compound  space group  functional  colour CIELAB (L*)  colour CIELAB (a*)  colour CIELAB (b*)  colour CIELAB (C*)
TiTaCrMn  F-43m, cubic  r²SCAN  78  -2  -2  3
Sc2HfGe2  P4/mbm, tetragonal  r²SCAN  73  -1  4  4